Simulation summary

We ran r2SCAN+rVV10 on the reaction O-H* + ZnEt2 → O-ZnEt* + C2H6 (first ligand exchange) on hydroxylated MgO(111), with 13.1 bridging OH per nm² (0.91 nm² surface cell) and found that its length of the new Zn-O bond in the product is 1.82 Å.